r²SCAN+D3(BJ) predicts that a neutral F interstitial defect in W<sub>2</sub>V<sub>2</sub>S<sub>5</sub>Se<sub>3</sub> in P3m1, #156 (36-atom host supercell, chemical potentials taken from the elemental phases) has a formation energy E<sub>f</sub> of -1.6 eV.
MACE-MPA-0 (machine-learned potential) predicts that a neutral Ag vacancy (11-fold site) in Ag-Zn-In compound Ag<sub>5</sub>ZnIn in P4/mmm, #123 (28-atom host supercell, chemical potentials taken from the elemental phases) has a formation energy E<sub>f</sub> of 0.5 eV.
DFT (PBEsol) predicts that a neutral Ga-on-Al antisite (site 1 of 3) in YGaAl6N8 in P-42m (32-atom cell, from the pure elements) has a formation energy E<sub>f</sub> of 1.7 eV.
DFT (PBEsol) predicts that a neutral Al vacancy in Al<sub>4</sub>PAsSb<sub>2</sub> in I-4, #82 (40-atom host supercell, chemical potentials taken from the elemental phases) has a formation energy E<sub>f</sub> of 3.2 eV.
DFT (PBEsol) predicts that a neutral Cu vacancy (next to 11 Cu and 1 P) in Cu8P in I4/mmm (27-atom cell, P-rich) has a formation energy E<sub>f</sub> of 1.1 eV.
MACE-MPA-0 (machine-learned potential) predicts that a neutral Rb vacancy (10-fold site) in Rb<sub>2</sub>As<sub>3</sub> (rubidium arsenide) in Fmmm, #69 (30-atom supercell, As-rich conditions) has a formation energy E<sub>f</sub> of 0.5 eV.
WC gives a neutral Al vacancy in Ca-Zn-Al compound Ca<sub>6</sub>ZnAl in C2/m, #12 (32-atom host supercell, chemical potentials taken from the elemental phases) (remark: doubtful: it includes the strain energy of another functional's geometry) a formation energy E<sub>f</sub> of 1.3 eV.
DFT (PBEsol) predicts that a neutral Ba vacancy (site 2 of 2) in Ba8Sb5Te in I-4 (28-atom cell, from the pure elements) has a formation energy E<sub>f</sub> of 3.6 eV.
DFT-LDA gives a neutral Ge vacancy in TaCuGe (tantalum copper germanide) in Pnma, #62 (24-atom host supercell, chemical potentials taken from the elemental phases) (remark: doubtful: it includes the strain energy of another functional's geometry) a formation energy E<sub>f</sub> of 2.6 eV.
r2SCAN meta-GGA gives a neutral Ca-on-Cu antisite (site 1 of 3) in Ca<sub>2</sub>Cu<sub>4</sub>GaSi<sub>3</sub> (calcium copper gallium silicide) in P-4m2, #115 (30-atom host supercell, chemical potentials taken from the elemental phases) (remark: doubtful) a formation energy E<sub>f</sub> of 2.1 eV.
r2SCAN meta-GGA predicts that a neutral Mg-on-Zn antisite in Mg6ZnGa in C2/m (32-atom cell, from the pure elements) has a formation energy E<sub>f</sub> of 0.0 eV.
HSE06 hybrid DFT gives a neutral Pb-on-Tl antisite in Tl<sub>2</sub>PbHfS<sub>4</sub> (thallium lead hafnium sulfide) in C2/c, #15 (32-atom host supercell, chemical potentials taken from the elemental phases) (remark: doubtful: it includes the strain energy of another functional's geometry) a formation energy E<sub>f</sub> of 1.2 eV.
PET-OMat-S (machine-learned potential) predicts that a neutral Sc vacancy in Mg-Sc-Ag-Zn compound Mg<sub>2</sub>Sc<sub>2</sub>Ag<sub>3</sub>Zn in P-4m2, #115 (32-atom host supercell, chemical potentials taken from the elemental phases) has a formation energy E<sub>f</sub> of 1.9 eV.
rVV10 gives a neutral W vacancy (site 1 of 3) in NbW<sub>3</sub>SSe<sub>7</sub> in Pm, #6 (24-atom host supercell, chemical potentials taken from the elemental phases) (remark: doubtful: the cell, or its vacuum, may be too small for this result) a formation energy E<sub>f</sub> of 3.1 eV.
DFT (PBEsol) predicts that neutral interstitial Na in RbNaPtF<sub>6</sub> (rubidium sodium platinum fluoride) in P312, #149 (27-atom host supercell, chemical potentials taken from the elemental phases) has a formation energy E<sub>f</sub> of -1.6 eV.
TM predicts that a neutral In vacancy in YInAl<sub>2</sub>N<sub>4</sub> (yttrium indium aluminum nitride) in I-4, #82 (40-atom host supercell, chemical potentials taken from the elemental phases) (remark: doubtful: it includes the strain energy of another functional's geometry) has a formation energy E<sub>f</sub> of 5.1 eV.
r²SCAN+rVV10+SOC predicts that a neutral Ge-on-C antisite in Ge<sub>5</sub>Si<sub>2</sub>C in Pm, #6 (32-atom host supercell, chemical potentials taken from the elemental phases) (remark: doubtful: it includes the strain energy of another functional's geometry) has a formation energy E<sub>f</sub> of -2.5 eV.
r²SCAN+rVV10 gives a neutral Ga vacancy (next to 3 Se and 1 Te) in Cu<sub>3</sub>Ga<sub>3</sub>Se<sub>2</sub>Te<sub>4</sub> in Cc, #9 (24-atom host supercell, chemical potentials taken from the elemental phases) a formation energy E<sub>f</sub> of 2.2 eV.
LAK gives neutral interstitial Mg in K-Mg-Bi compound KMg<sub>4</sub>Bi<sub>3</sub> in P4/mmm, #123 (32-atom host supercell, chemical potentials taken from the elemental phases) (remark: doubtful: it includes the strain energy of another functional's geometry) a formation energy E<sub>f</sub> of 1.3 eV.
DFT (PBEsol) gives a neutral Sn vacancy in Sc2Zn2Sn in P4/mbm (30-atom cell, from the pure elements) a formation energy E<sub>f</sub> of 2.6 eV.
vdW-DF2 predicts that a neutral Hf vacancy in Hf<sub>4</sub>Ru<sub>7</sub>Si<sub>6</sub> (hafnium ruthenium silicide) in Im-3m, #229 (34-atom host supercell, chemical potentials taken from the elemental phases) has a formation energy E<sub>f</sub> of 3.2 eV.
r²SCAN+D4 predicts that a neutral Ga-on-Al antisite (site 2 of 2) in GaAl<sub>2</sub>N<sub>3</sub> (gallium aluminum nitride) in C2/m, #12 (48-atom host supercell, chemical potentials taken from the elemental phases) (remark: doubtful: it includes the strain energy of another functional's geometry) has a formation energy E<sub>f</sub> of 2.6 eV.
HSE06 hybrid DFT predicts that a neutral Ta vacancy in HfTaAl4 in F-43m (24-atom cell, from the pure elements) (remark: doubtful: it includes the strain energy of another functional's geometry) has a formation energy E<sub>f</sub> of 2.8 eV.
MS-PBEl predicts that a neutral Ti vacancy in TiNb2Ge2 in P4/mbm (30-atom cell, from the pure elements) (remark: doubtful: it includes the strain energy of another functional's geometry) has a formation energy E<sub>f</sub> of 3.1 eV.